According to mBJ, HgCdSe2 (P3m1) has a calculated band gap of 0.75 eV.